rev-vdW-DF2 run on Ti(CH3)CpCl2 adsorbed on Al-terminated γ-TiAl(110) finished: r_max(Ti–Cl), adsorbate-internal bonds = 2.44 Å